compound; space group; system; method; remark; formation energy from the elements [eV/atom]; observed
monoclinic In3PAsSb; No. 8; -; DFT (PBE); -; -0.18; -
RuCu9Al2; P-3m1; -; r2SCAN meta-GGA; -; -0.02; -
hexagonal YLuH6O6; No. 174; -; DFT (PBEsol); -; -2.03; -
cubic Cs2InCoF6; No. 225; -; DFT (PBEsol); -; -2.25; -
tetragonal Mn3Co2Ni; No. 123; -; SevenNet-l3i5 (machine-learned potential); -; 0.00; -
Cd2AuAg; Fm-3m; -; DFT-LDA; -; -0.15; -
orthorhombic TiMoCo; No. 38; -; DFT (PBE); -; -0.11; -
SnSi3; R3m; -; DFT (PBEsol); -; 0.13; -
C15 MgZn2; -; input symmetry: R32, No. 155; DFT (PBE); -; -0.13; MgZn2 (MgZn2 type (C14), P63/mmc): formation enthalpy = -32.7 kJ/mol (298 K)
tetragonal TiMoN; No. 119; -; DFT (PBE); doubtful: it includes the strain energy of another functional's geometry; -0.81; -
10H-ZnS; -; -; SCAN; doubtful: it includes the strain energy of another functional's geometry; -0.98; ZnS (phase not stated): formation enthalpy = -1.064 eV/atom (298 K)
In4Ga2As3Sb3; C2; -; PET-OMAD-S+D3(BJ) (machine-learned potential); -; -0.08; -
trigonal ScMn2Sb2; No. 164; -; r2SCAN meta-GGA; doubtful: it includes the strain energy of another functional's geometry; -0.42; -
Ta2Cr2TiC5; I4/mmm; -; DFT (PBEsol); -; -0.35; -
hexagonal B2NP; No. 187; -; SCAN; doubtful: it includes the strain energy of another functional's geometry; 0.06; -
tetragonal ZrGeO4; No. 115; -; r2SCAN meta-GGA; -; -2.54; -
monoclinic HfTi3O8; No. 8; -; revPBE; doubtful: it includes the strain energy of another functional's geometry; -3.16; -
rhombohedral Sc2Al2C2Si; No. 160; -; DFT-LDA; doubtful: it includes the strain energy of another functional's geometry; 0.13; -
WSeTe; P-6m2; -; r2SCAN meta-GGA; doubtful: it includes the strain energy of another functional's geometry; -0.31; -
trigonal Hg3Bi2; No. 164; -; DFT (PBEsol); -; 0.09; -
monoclinic Cs6ZnSnS6; No. 8; -; PET-MAD-S 1.6 (machine-learned potential); -; -1.27; -
orthorhombic RuWO5; No. 38; -; r2SCAN meta-GGA; doubtful: it includes the strain energy of another functional's geometry; -1.71; -
hexagonal VReS4; No. 187; -; DFT (PBE); doubtful: it includes the strain energy of another functional's geometry; -0.64; -
rhombohedral PdAu; No. 166; -; DFT (PBEsol); -; -0.06; -